Simulation summary

According to HSE06@PBE, a freestanding sheet of palladium ditelluride (PdTe2) has a computed smallest direct gap of 1.917 eV.
According to DFT-LDA, SnSiO4 in Cmmm (-1.5% biaxial strain in the (001) plane) has a lowest optical phonon at the zone centre (negative if imaginary) of 120.3 cm⁻¹.
At the DFT-LDA level, Au2AgSn in P-6m2 shows a lattice constant a of 4.164 Å, a lattice constant c of 5.478 Å, a density of 12.52 g/cm³, a mean distance to the nearest neighbour of 2.733 Å, a shortest distance from Sn to its first shell of neighbours of 2.777 Å and a longest distance from Sn to its first shell of neighbours of 2.777 Å.
At the r2SCAN meta-GGA level, Al4HfZrC5 in R3m (+3% biaxial strain in the (0001) plane) shows a lattice constant a of 3.428 Å, a lattice constant c of 40.42 Å, a density of 5.301 g/cm³, a mean distance to the nearest neighbour of 2.109 Å, a shortest distance from Zr to its first shell of neighbours of 2.398 Å and a longest distance from Zr to its first shell of neighbours of 2.408 Å.